First-principles data

compound & theory & remark & upper bound on log10(k∞/s⁻¹) at 200 °C & upper bound on log10(k∞/s⁻¹) at 300 °C & upper bound on log10(k∞/s⁻¹) at 400 °C \\
\hline
the gas-phase reaction YCp2Ph → YCp2 + Ph & a collision-limit estimate on r2SCAN-D4//PBE0-D3(BJ) & not checked against measurements & -16.4 & -10.2 & -5.8 \\
the gas-phase reaction GeH2F2 → GeHF2 + H & a collision-limit estimate on CCSD(T)//PBE0-D3(BJ) & not checked against measurements & -22.5 & -15.5 & -10.7 \\
gas-phase reaction GaH2 → GaH + H & a collision-limit estimate on ωB97M(2)//PBE0-D3(BJ) & not checked against measurements & -3.1 & 0.1 & 2.4 \\
gas-phase reaction Mo(NtBu)2(OiPr)2 → Mo(NtBu)2(OiPr) + OiPr & a collision-limit estimate on r2SCAN-D4//PBE0-D3(BJ) & not checked against measurements & -21.3 & -13.9 & -8.7 \\
gas-phase reaction ZnMe(OEt) → ZnMe + OEt & a collision-limit estimate on ωB97M(2)//PBE0-D3(BJ) & not checked against measurements & -22.9 & -15.7 & -10.6 \\
the gas-phase reaction MoF5(NH2) → MoF5 + NH2 & a collision-limit estimate on PBE0-D3(BJ) & not checked against measurements & -4.1 & -0.1 & 2.7 \\
gas-phase reaction HfCp2Cl2 → HfCpCl2 + Cp & a collision-limit estimate on ωB97M-V//PBE0-D3(BJ) & not checked against measurements & -21.6 & -14.3 & -9.1 \\
gas-phase reaction Ga(SMe)3 → Ga(SMe)2 + SMe & a collision-limit estimate on ωB97M(2)//PBE0-D3(BJ) & not checked against measurements & -17.0 & -10.6 & -6.1 \\
the gas-phase reaction Ir(EtCp)(CO)2 → Ir(CO)2 + EtCp & a collision-limit estimate on r2SCAN-D4//PBE0-D3(BJ) & not checked against measurements; spin-orbit coupling is treated only roughly & -22.6 & -15.2 & -10.1 \\
gas-phase reaction NbFCl4 → NbCl4 + F & a collision-limit estimate on CCSD(T)//PBE0-D3(BJ) & not checked against measurements & -30.5 & -22.2 & -16.3 \\
gas-phase reaction Hf(NHtBu)(OMe)3 → Hf(OMe)3 + NHtBu & a collision-limit estimate on r2SCAN-D4//PBE0-D3(BJ) & not checked against measurements & -20.8 & -13.3 & -8.1 \\
gas-phase reaction Ge(OEt)4 → Ge(OEt)3 + OEt & a collision-limit estimate on r2SCAN-D4//PBE0-D3(BJ) & not checked against measurements & -17.2 & -10.5 & -5.7 \\
gas-phase reaction WCp(CO)2(NO) → W(CO)2(NO) + Cp & a collision-limit estimate on ωB97M(2)//PBE0-D3(BJ) & not checked against measurements & -44.8 & -33.3 & -25.2 \\
the gas-phase reaction PH2(OEt) → PH2 + OEt & a collision-limit estimate on CCSD(T)//PBE0-D3(BJ) & not checked against measurements & -17.5 & -11.1 & -6.6 \\
gas-phase reaction PH2Et → PH2 + Et & a collision-limit estimate on CCSD(T)//PBE0-D3(BJ) & not checked against measurements & -12.5 & -6.9 & -3.1 \\
the gas-phase reaction Ta(NEt)H3 → Ta(NEt)H2 + H & a collision-limit estimate on PBE0-D3(BJ) & not checked against measurements & -18.9 & -12.7 & -8.3 \\